DFT-r2SCAN run on trigonal BaGe4O9 (#150) finished: magnetic moment = 0.00 μB per atom
DFT-r2SCAN run on tetragonal ZrZn2Ge (zirconium zinc germanide) (#123) finished: magnetic moment = 0.00 μB per atom
DFT-r2SCAN run on triclinic Sr2Sb2O7 (#2) finished: magnetic moment = 0.00 μB per atom
DFT-r2SCAN run on orthorhombic Sc2PtSi (scandium platinum silicide) (#38) finished: magnetic moment = 0.00 μB per atom
rev-vdW-DF2 run on orthorhombic AgCuSe4 (silver copper selenide) (#19) finished: magnetic moment = 0.00 μB per atom
r2SCAN+rVV10 run on tetragonal Zr-V-Zn compound ZrVZn (#139) finished: magnetic moment = 0.00 μB per atom
r2SCAN+rVV10 run on tetragonal Ca4As2Te (#122) finished: magnetic moment = 0.00 μB per atom
DFT-r2SCAN run on monoclinic Ca2CoIrO6 (calcium cobalt iridium oxide) (#14) finished: magnetic moment = 0.00 μB per atom
DFT-r2SCAN run on monoclinic KNa3WO5 (potassium sodium tungsten oxide) (#12) finished: magnetic moment = 0.00 μB per atom
DFT-r2SCAN run on Gd3Pd6Ga2 (Im-3m) finished: magnetic moment = 2.04 μB per atom
r2SCAN+rVV10 run on rhombohedral MgSn(BO3)2 (#148) finished: magnetic moment = 0.00 μB per atom
r2SCAN+rVV10 run on Fe5Si (P-3m1) finished: magnetic moment = 2.07 μB per atom
DFT-r2SCAN run on tetragonal Rb2BaTa2O7 (rubidium barium tantalum oxide) (#139) finished: magnetic moment = 0.00 μB per atom
DFT-r2SCAN run on clinopyroxene CaMnSi2O6 finished: magnetic moment = 0.00 μB per atom
r2SCAN+rVV10 run on tetragonal Zr-Zn-Al compound ZrZnAl2 (#123) finished: magnetic moment = 0.00 μB per atom
r2SCAN+rVV10 run on monoclinic CuScTe2 (copper scandium telluride) (#12) finished: magnetic moment = 0.00 μB per atom
DFT-r2SCAN run on monoclinic ordered V3Sb0.2P12.8 (#5) finished: magnetic moment = 0.00 μB per atom
DFT-r2SCAN run on orthorhombic La-Rh-Al compound LaRh2Al3 (#63) finished: magnetic moment = 0.00 μB per atom
DFT-r2SCAN run on monoclinic Sc-Pt-Al compound Sc3Pt4Al7 (#12) finished: magnetic moment = 0.00 μB per atom
DFT-PBEsol run on tetragonal TcZn8Si7Sb16 (#82) finished: magnetic moment = 0.00 μB per atom
DFT-r2SCAN run on hexagonal Zr-Cu-Bi compound Zr6CuBi2 (#189) finished: magnetic moment = 0.00 μB per atom
DFT-r2SCAN run on orthorhombic CaMgSi (calcium magnesium silicide) (#62) finished: magnetic moment = 0.00 μB per atom
r2SCAN+rVV10 run on orthorhombic Ba2CdAs2 (barium cadmium arsenide) (#36) finished: magnetic moment = 0.00 μB per atom
DFT-r2SCAN run on orthorhombic Tb-Zn-Ga compound Tb2Zn2Ga3 (#63) (remark: 4f moments left out) finished: magnetic moment = 0.00 μB per atom